Computed values

Mn4PdPtNi6 (C2/m) by GGA-PBEsol (remark: doubtful: it relaxed to a cell whose proportions differ from the given one's by over 8%) => magnetization M 1.41 μ_B/atom
(010) MnFeGe surface (Pmmn), thickness t = 7.5 Å by r²SCAN => magnetization M 2.12 μ_B/atom
LaCrCl2F4 (I4/mmm) by optPBE-vdW => magnetization M 0.38 μ_B/atom
GdCuGe (P63/mmc), (11-20) surface, 4.2 Å film by HSE => magnetization M 2.33 μ_B/atom
(010) GdSeO3Cl surface (Pnma), thickness t = 10.5 Å by r²SCAN => magnetization M 1.17 μ_B/atom
(100) Fe2NiGa surface (I4/mmm), thickness t = 3.5 Å by BEEF-vdW => magnetization M 1.39 μ_B/atom
(10-10) Sc3RuCo2Sn3 surface (P-62m), thickness t = 6.4 Å by BEEF-vdW => magnetization M 0.00 μ_B/atom
Tl2MnSnTe4 (I-42m) by optB88-vdW (remark: not the ground state) => magnetization M 0.62 μ_B/atom
TaFePt2 (I4/mmm), (100) surface, 3.8 Å film by HSE => magnetization M 0.65 μ_B/atom
(001) NaCl-type americium monophosphide surface, thickness t = 11.3 Å by PBEsol+SOC => magnetization M 2.82 μ_B/atom
(101) BaMn2Ge2 surface (I4/mmm), thickness t = 11.5 Å by GGA-PBEsol => magnetization M 1.00 μ_B/atom
CaMn2Bi2 (P21/m) by GGA-PBEsol (remark: not the ground state) => magnetization M 1.35 μ_B/atom
MnSnS4 (P2/m), two-dimensional crystal, number of layers: 3 by rVV10 => magnetization M 0.48 μ_B/atom
(100) VBiO3 surface (Pnma), thickness t = 8.4 Å by HSE => magnetization M 0.40 μ_B/atom
Fe5Pt4Pd (P2/m) by HSE => magnetization M 1.81 μ_B/atom
GdCuO3 (Pnma) by HISS => magnetization M 1.40 μ_B/atom